Computed values

crystal  space group  case  functional  N(E) within ~0.4 eV of EF [states/eV per atom]
ordered Sn0.375Ge0.625  Pmm2, #25  bismuth substituting for tin (site 1 of 3), 1 in 12  DFT-r2SCAN  0.168
Sn3Au3CuIn2  P3m1, #156  neutral gold-on-indium antisite (4-fold site), 36-atom cell  HISS  0.304
AlNiTi2  I4/mmm, #139  neutral aluminum-on-nickel antisite, 32-atom cell  optPBE-vdW  1.066
Y4O  Pm-3m  -  vdW-DF  1.177